Compound  Space group  System  Theory  Average DOS within approximately ±0.4 eV of the Fermi level [states/eV per atom]
Ti2CN  P4/mmm  P substituting for C (P(C)), 1 out of 8  DFT (PBEsol)  0.332